First-principles data

crystal & space group & system & measured & functional & remark & result \\
\hline
NbW2SnS8 & P-6m2 & - & - & GFN1-xTB (tight binding) & doubtful: it relaxed to a cell whose proportions differ from the given one's by over 8% & D(E) averaged from about 0.4 eV below to about 0.4 eV above E$_F$ 0.284 states/eV per atom \\
GeSb2Se4 & R3m & - & - & rev-vdW-DF2 & - & mean atomic volume 26.0 Å³ per atom \\
VFeSb & F-43m & (110) surface, 8.2 Å film & - & MACE-MPA-0 (machine-learned potential) & - & surface energy γ 1.26 J/m^2 \\
BaCu & P6$_3$/mmc, hexagonal & palladium-for-copper substitution (site 2 of 2), 6.25% Pd & - & vdW-DF-cx & doubtful: the average over energy may be far from the value at the Fermi level itself, and can even change the other way & D(E) averaged from about 0.4 eV below to about 0.4 eV above E$_F$ 0.660 states/eV per atom \\
Ge$_3$Si$_3$C$_2$ & R3m, rhombohedral & neutral vacant germanium site (next to 1 C), 32-atom cell & - & DFT (PBEsol) & - & maximum displacement of a host atom from its unrelaxed position 0.559 Å \\
NiSe & P4/nmm, tetragonal & - & NiSe (phase not stated): density = 7.2 g/cm³ (300 K) & PBE+D3(BJ) & - & length of lattice vector a 3.592 Å; unit-cell edge length c 5.161 Å; calculated density 6.866 g/cm³; average nearest-neighbor distance 2.356 Å; mean interlayer spacing ⟨d⟩ 5.161 Å \\
InAlPAs & P3m1, trigonal & - & - & DFT (PBEsol) & - & length of lattice vector a 4.062 Å; unit-cell edge length c 6.722 Å; calculated density 4.282 g/cm³; average nearest-neighbor distance 2.472 Å; average nearest-neighbor distance around P (CN = 4) 2.469 Å \\
NbTi3C2Si2 & Pmm2 & neutral Si-on-Nb antisite, 32-atom cell, from the pure elements & - & DFT-LDA & doubtful: it includes the strain energy of another functional's geometry & formation enthalpy 0.22 eV \\